| crystal | space group | case | method | remark | result | experimental value |
|---|---|---|---|---|---|---|
| ordered GaSe0.75S0.25 | P-6m2 | neutral V_Se center (site 1 of 3), supercell of 48 atoms | HSE06+D3(BJ) | - | computed largest energy gap near the Fermi level 1.028 eV; computed E_gap (HOMO-LUMO) 1.028 eV | - |
| CaGaAlS4 | C2/c | Co_Ga center, 1 of 6 replaced | HSE06 | doubtful | computed largest energy gap near the Fermi level 1.693 eV | - |
| Sr2AuBiO6 | C2/m | - | PBEsol | - | computed largest energy gap near the Fermi level 1.340 eV; computed E_gap (HOMO-LUMO) 1.340 eV | - |
| AgTeO3 | P21/m | - | r²SCAN | - | computed largest energy gap near the Fermi level 1.726 eV; computed E_gap (HOMO-LUMO) 1.726 eV | - |
| Be3Cd12As2Se13 | P1 | close pair | PBEsol | - | computed largest energy gap near the Fermi level 0.917 eV; computed E_gap (HOMO-LUMO) 0.917 eV | - |
| MgCd2HgS4 | I-42m | - | AM05 | - | computed largest energy gap near the Fermi level 1.184 eV; computed E_gap (HOMO-LUMO) 1.184 eV | - |
| antiperovskite Sr3GeO | Pnma | - | PBEsol0 | - | computed largest energy gap near the Fermi level 1.527 eV; computed E_gap (HOMO-LUMO) 1.527 eV | - |
| PtS | P4_2/m | Si_S center, doped with 6.25% silicon | r²SCAN | - | computed largest energy gap near the Fermi level 0.231 eV; computed E_gap (HOMO-LUMO) 0.231 eV | undoped PtS (P42/mmc): optical gap 0.8 eV (300 K, direct) |